Computed values

Q: What does optB88-vdW//rev-vdW-DF2 give for the dissociation of adsorbed Ta(NH3)Cl4 to adsorbed TaCl4 and NH3 on N-terminated ε-TaN(10-11) (remark: this method puts whole depositions too far uphill)?
A: The reaction energy for separately adsorbed reactants and products is -0.84 eV.

Task: estimate the PBEsol ΔSCF on r²SCAN+rVV10 geometries result for a surface Al atom (bonded to 3 O, and to Cl of the adsorbate; 0.4 Å above the adsorbate-free surface's top heavy atom; one of 3 alike) beside intact adsorbed AlCl3 on clean α-Al2O3(0001) (coverage 0.73 per nm²) (remark: its lab check passed, but had no case like this).
Answer: Al 2p3/2 core-level shift with respect to the substrate line 0.50 eV

Q: What does LAK on r²SCAN geometries give for an In atom (bonded to 6 O; to 5 O without the defect; 3.24 Å from the defect) at interstitial H (charge -1; as H on metal; nearest metals Ga at 1.7 Å, Zn at 1.8 Å, Ga at 2.5 Å, In at 2.9 Å and In at 3.2 Å) in InGaZnO4 quenched into the amorphous state at 3 K ps⁻¹ (remark: such values missed their lab check, which had only other elements; a learned potential made the glass; usually not the lowest form at this charge)?
A: The ¹¹⁵In quadrupole coupling C_Q (eQV_zz/h) is 246 MHz.

Task: estimate the rev-vdW-DF2//r²SCAN+rVV10 result for Hf(NEtMe)4 adsorbed on amorphous HfO2 with 6.7 OH per nm² (coverage 0.42 per nm², reacted: HfC12H33N4 (with H from the surface, on O)) (remark: not checked against measurements; one small patch, and a learned potential made the glass; other products may be lower).
Answer: adsorption energy of the reacted state relative to the gas-phase molecule (negative if exothermic) -2.07 eV

Q: What does HSE06 give for the Ga_Si–Ga_Si center in c-Si (charge -1, spin 1/2, about D3d symmetry, nucleus: Si with 4 Si at 2.34 to 2.36 Å, 3.88 Å from the atom with the most spin, mean of 12 alike)?
A: The Voronoi spin population of the atom is 0.000 electrons.

Q: What does r2SCAN give for a regular Hf-O bond near the interface of orthorhombic Hf0.5Zr0.5O2(100) on amorphous SiO2 (0.2 Å into the orthorhombic Hf0.5Zr0.5O2 from interface 1, total charge 0, reaction: Hf-O + H2 → Hf-H + H-O) (remark: one path at one site in one model; only H's modes are counted; not checked against measurements)?
A: The change in forward barrier height due to zero-point energy, for hydrogen is 0.115 eV, the forward-barrier shift from zero-point motion with deuterium is 0.081 eV, the zero-point energy correction to the reverse barrier for hydrogen is -0.079 eV, the ZPE(transition state) − ZPE(final state) for deuterium is -0.056 eV, the ZPE(final state) − ZPE(initial state), H isotope is 0.194 eV and the ZPE correction to ΔE_rxn with D in place of H is 0.137 eV.

Task: estimate the r²SCAN+rVV10//rev-vdW-DF2 result for the bond scission of adsorbed MoF3 that gives MoF2* and F* on molybdenum (111) (remark: the same calculation in rev-vdW-DF2 missed its lab check).
Answer: forward activation barrier from the adsorbed reactant 0.24 eV

Task: estimate the transition-state theory on rev-vdW-DF2//r²SCAN+rVV10 result for the reaction ZrCl4 → ZrCl3* + Cl* at a full inhibitor layer of (dimethylamino)trimethylsilane (bound by SiMe3(NMe2) → SiC5H14N* + ½ H2; 2.0 per nm²) on clean W(110) (1.48 nm² cell, gas at 10 Pa) (remark: not checked against measurements; a higher saddle may lie on the way; an unconfirmed saddle; the inhibitors move aside, over an unknown barrier; the product can fall back, so it assumes a further step that takes 1 s; with estimated vibrations).
Answer: log10 of the site-normalized net reaction rate in s⁻¹ at 150 °C, with competing channels neglected 4.2, log10 of the site-normalized net reaction rate in s⁻¹ at 250 °C, with competing channels neglected 3.8 and log10 of the site-normalized net reaction rate in s⁻¹ at 350 °C, with competing channels neglected 1.4

Task: estimate the HSE06 on r²SCAN geometries result for a Zn atom (neighbours O at 1.91, 1.98 and 2.01 Å; nearest metal Zn at 2.84 Å; 1.88 Å from the defect) at an O vacancy (charge +1; the missing O was bonded to 1 Ga and 2 Zn; nearest metals Ga at 1.7 Å, Zn at 1.9 Å, Zn at 2.8 Å, Ga at 3.3 Å and Zn at 3.4 Å) in amorphous In-Ga-Zn-O (In:Ga:Zn = 1:1:4) (remark: a learned potential made the glass; this form is never the stable one in HSE06).
Answer: s-orbital spin population in the atom's PAW sphere 0.037 electrons, on-site p spin magnetisation within the PAW radius 0.044 electrons and l = 2 spin population in the atom's PAW augmentation sphere 0.005 electrons

Task: estimate the r2SCAN result for an O atom (bonded to 3 Zn; 3.93 Å from the defect) at interstitial H (charge -1; as H on metal; nearest metals Zn at 1.7 Å, Zn at 1.7 Å, In at 2.7 Å, In at 3.0 Å and Zn at 3.0 Å) in amorphous In-Zn oxide (In:Zn = 1:5) (remark: such values missed their lab check; a learned potential made the glass; usually not the lowest form at this charge).
Answer: ¹⁷O quadrupole coupling C_Q (eQV_zz/h) 3.04 MHz and electric field gradient asymmetry parameter 0.34

Task: estimate the rev-vdW-DF2//r²SCAN+rVV10 result for benzaldehyde adsorbed on Si0.5Ge0.5(100)-(2×1), with one H on each dimer atom (coverage 0.82 per nm², reacted: C7H7O (with H from the surface, on Si)) (remark: not checked against measurements; one random arrangement of the alloy; other products may be lower).
Answer: adsorption energy of the reacted state relative to the gas-phase molecule (negative if exothermic) -1.61 eV

Q: What does r²SCAN+rVV10 give for bis(ethylcyclopentadienyl)ruthenium adsorbed on a full inhibitor layer of acetic acid (bound by AcOH → C2H3O2* + ½ H2; 6.8 per nm²) on bare Co(0001) (1.47 nm² cell)?
A: The nearest molecule-to-inhibitor H-H distance is 2.28 Å, the vertical distance of the precursor's Ru above the undisturbed layer's highest heavy atom is 4.6 Å and the net QTAIM (Bader) charge of the adsorbed species is 0.00 e.

Q: What does rev-vdW-DF2 give for the splitting of CHCHCH* into C2H2* and CH* on the TaSi2(10-12) surface with silicon as the outermost layer (remark: the surface itself rearranges)?
A: The length of the breaking C-C bond at the TS is 2.00 Å, the magnitude of the TS imaginary frequency with the slab atoms held fixed is 259 cm⁻¹, the net charge on the adsorbate at the saddle point (Bader partitioning) is -2.76 e and the ZPE difference between transition state and initial state is -0.10 eV.

Task: estimate the ωB97M-V//ωB97X-D3(BJ) result for gaseous NiOF (name: fluorooxonickel).
Answer: ΔE_relax (anion, neutral geometry → anion geometry) -0.03 eV

Task: estimate the r²SCAN+rVV10 result for a top Zr atom (originally bonded to already come out onto the surface, 6.4 Å from its site, and has 6 F) carrying 3 hfac (the surface has 3 F fewer) on fluorinated m-ZrO2(-111) with 18.0 F/nm² (in a rebuilt form of the surface, 1.33 nm² cell) (remark: crowded by its periodic images; the surface has many rebuilt forms, and lower ones may exist; the surface is metastable, as it has a lower form).
Answer: Bader net atomic charge (NAC) of Zr 2.83 e, total net charge on the ligands (Bader) -2.01 e, Zr atom outward displacement -0.03 Å, shortest Zr-surface bond distance, d_min 2.11 Å and number of bonds still linking the Zr atom to the surface 3

Q: What does transition-state theory with Eckart tunneling on ωB97M-V//ωB97X-D3(BJ) give for the gas-phase ligand exchange SiBr4 + SiH2Cl2 → SiBr3Cl + SiH2BrCl (remark: not checked against measurements)?
A: The log10 of the high-pressure-limit rate constant (cm³ molecule⁻¹ s⁻¹) at 100 °C is -40.1, the log10 of the high-pressure-limit rate constant (cm³ molecule⁻¹ s⁻¹) at 200 °C is -34.6, the log10 of the high-pressure-limit rate constant (cm³ molecule⁻¹ s⁻¹) at 300 °C is -31.0 and the log10 of the high-pressure-limit rate constant (cm³ molecule⁻¹ s⁻¹) at 400 °C is -28.5.

Q: What does r2SCAN give for the Mo_Si defect in N2OSi2 (Cmc2_1)?
A: The QTAIM charge of the Mo atom with the defect in the +2 charge state is 2.51 e, the QTAIM charge of the Mo atom with the defect in the +1 charge state is 2.28 e, the QTAIM charge of the Mo atom with the defect in the 0 charge state is 2.03 e, the QTAIM charge of the Mo atom with the defect in the -2 charge state is 1.52 e and the QTAIM charge of the Mo atom with the defect in the -3 charge state is 1.40 e.

Task: estimate the r²SCAN+rVV10 result for the reaction Y(hfac)* + Hhfac(g) → Y(hfac)2* + H* (on O) at a top Y atom (originally bonded to 5 O) on clean bixbyite Y2O3(111) (1.94 nm² cell) (remark: not checked against measurements; a state may be metastable).
Answer: reaction energy of the ligand's uptake -2.31 eV

Q: What does r²SCAN on rescaled PBEsol geometries give for a free-standing (110) slab, 0.8 nm thick, of AlCo (Pm-3m) (4 atomic layers, with 8.9 Cl atoms/nm² adsorbed in an ordered layer on the top face, 300 K, current along [001]) (remark: not checked against measurements; the adsorbed atoms are so close that they probably repel and overlap)?
A: The conductance per unit width in the ballistic limit (Fermi energy shifted by -0.2 eV) is 9.51 G₀/nm, the conductance per unit width in the ballistic limit (Fermi energy shifted by -0.1 eV) is 9.41 G₀/nm, the conductance per unit width in the ballistic limit (Fermi energy shifted by +0.1 eV) is 7.16 G₀/nm and the conductance per unit width in the ballistic limit (Fermi energy shifted by +0.2 eV) is 6.45 G₀/nm.

Task: estimate the r²SCAN+rVV10//rev-vdW-DF2 result for the reaction CH2CCH* → CHCCH* + H* on Co/Si-terminated CoSi2(110) (remark: not checked against measurements).
Answer: reaction energy for separately adsorbed reactants and products 0.52 eV

Q: What does r2SCAN give for an O atom (bonded to 4 In; 2.64 Å from the defect) at an O vacancy (charge 0; the missing O was bonded to 2 In and 2 Zn; nearest metals In at 1.5 Å, Zn at 1.9 Å, In at 2.6 Å, Zn at 3.0 Å and Zn at 3.0 Å) in indium zinc oxide (amorphous, 1 In per 2 Zn) (remark: such values missed their lab check; a learned potential made the glass)?
A: The ¹⁷O quadrupole coupling C_Q (eQV_zz/h) is 3.28 MHz and the electric field gradient asymmetry parameter is 0.22.

Task: estimate the r2SCAN result for the S_O defect in monoclinic Ga2O3 (charge 0, on the O site with 3 Ga at 1.84 to 1.94 Å).
Answer: Bader partial charge q on one gallium atom lying 2.2 Å from the defect center 1.77 e, 2-atom average of the Ga net atomic charge (Bader) at 2.3 Å from the defect center 1.90 e, 4-atom average of the O net atomic charge (Bader) at 2.8 Å from the defect center -1.30 e, Bader partial charge q on one oxygen atom lying 2.9 Å from the defect center -1.31 e, 2-atom average of the Ga net atomic charge (Bader) at 2.9 Å from the defect center 1.91 e and 3-atom average of the O net atomic charge (Bader) at 3.1 Å from the defect center -1.30 e

Task: estimate the HSE06 result for polar orthorhombic HfO2 (space group Pca2_1) with 6.25% of the cations replaced by Nb and 3.12% of the anions replaced by N (stress-free, one quasi-random Hf30Nb2O62N2 cell, single domain, axis 1 the long one and 3 along the polarization as counted from fluorite) (remark: not checked against measurements).
Answer: piezoelectric coefficient e33 -1.36 C m⁻², piezoelectric coefficient e31 -2.33 C m⁻², piezoelectric coefficient e32 -1.68 C m⁻², piezoelectric coefficient e15 -0.42 C m⁻² and piezoelectric coefficient e24 0.63 C m⁻²

Task: estimate the ωB97X-D3(BJ) result for gaseous Ta(NtBu)(OH)2⁺ (singlet, cation of: (tert-butylimido)dihydroxotantalum).
Answer: vibrational zero-point energy 4.203 eV